DFT results

According to DFT (r2SCAN), Al2S3 in R-3 has a crystal density of 2.821 g cm⁻³, an average distance from each atom to its closest neighbor of 2.383 angstrom, a unit cell dimension a of 6.003 angstrom, a c of 16.99 angstrom and an average nearest-neighbor distance at the 6-coordinate Al site of 2.416 angstrom. In the lab, Al2S3 (wurtzite, P63mc) shows a density of 2.55 g/cm³.
At the DFT-PBEsol level, MgZnSeTe in Cc shows a crystal density of 4.519 g cm⁻³, an average distance from each atom to its closest neighbor of 2.530 angstrom, a unit cell dimension a of 8.546 angstrom, a lattice parameter b of 8.543 angstrom, a c of 7.291 angstrom and a β angle of the conventional unit cell of 125.1 deg.
According to DFT (r2SCAN), cobalt metaphosphate in No. 162 (remark: not the ground state) has a crystal density of 4.634 g cm⁻³, an average distance from each atom to its closest neighbor of 1.745 angstrom, a unit cell dimension a of 4.483 angstrom, a c of 4.465 angstrom and an average nearest-neighbor distance at the 6-coordinate P site of 1.699 angstrom.
At the DFT-PBEsol level, KYSe2 (potassium yttrium selenide) in No. 166 shows a crystal density of 4.227 g cm⁻³, an average distance from each atom to its closest neighbor of 2.958 angstrom, a unit cell dimension a of 4.146 angstrom, a c of 22.64 angstrom and an average nearest-neighbor distance at the 6-coordinate Y site of 2.858 angstrom.
According to DFT (r2SCAN), Na4Cd2S2TeSe in No. 8 has a crystal density of 3.890 g cm⁻³, an average distance from each atom to its closest neighbor of 2.699 angstrom, a unit cell dimension a of 16.18 angstrom, a lattice parameter b of 4.520 angstrom, a c of 7.826 angstrom and a β angle of the conventional unit cell of 118.8 deg.
According to r²SCAN+rVV10, Pb2S3 (lead sulfide) in No. 12 has a crystal density of 6.304 g cm⁻³, an average distance from each atom to its closest neighbor of 2.565 angstrom, a unit cell dimension a of 7.507 angstrom, a lattice parameter b of 4.272 angstrom, a c of 8.905 angstrom and a β angle of the conventional unit cell of 109.6 deg.
At the DFT-PBEsol level, MgSn2Se3 (magnesium tin selenide) in No. 164 shows a crystal density of 5.608 g cm⁻³, an average distance from each atom to its closest neighbor of 2.870 angstrom, a unit cell dimension a of 4.109 angstrom, a c of 10.10 angstrom and an average nearest-neighbor distance at the 6-coordinate Mg site of 2.786 angstrom.
At the DFT (r2SCAN) level, MgCdO2 in I-42d shows a crystal density of 5.061 g cm⁻³, an average distance from each atom to its closest neighbor of 2.028 angstrom, a unit cell dimension a of 4.856 angstrom, a c of 9.389 angstrom and an average nearest-neighbor distance at the 4-coordinate O site of 2.086 angstrom.